Computed values

Formula, Case, Theory, Remark, Initial-state contribution to the Ga 1s binding energy shift from the average over Ga atoms in the defect-free film [eV], Initial-state ΔBE(Ga 1s) vs. the same atom without the defect [eV]
amorphous InGaZnO4 of low density (5.24 g/cm³), "Ga atom (bonded to 4 O; 3.18 Å from the defect) at interstitial H (charge -1; as H on metal; nearest metals Ga at 1.6 Å, Zn at 3.1 Å, Zn at 3.2 Å, Ga at 3.2 Å and Zn at 3.3 Å)", r²SCAN, "not checked against measurements; a learned potential made the glass; usually not the lowest form at this charge; without the cell's charged background, about 0.2 eV higher per unit of positive charge; with the core hole its sign may differ", 0.04, -0.06
amorphous-phase Ga₂O₃, "Ga atom (bonded to 5 O; to 4 O without the defect; 2.80 Å from the defect) at interstitial H (charge +1; as a hydroxyl; nearest metals Ga at 2.4 Å, Ga at 2.5 Å, Ga at 2.5 Å, Ga at 2.7 Å and Ga at 2.8 Å)", r²SCAN, "not checked against measurements; a learned potential made the glass; without the cell's charged background, about 0.2 eV higher per unit of positive charge; with the core hole its sign may differ", 0.03, 0.17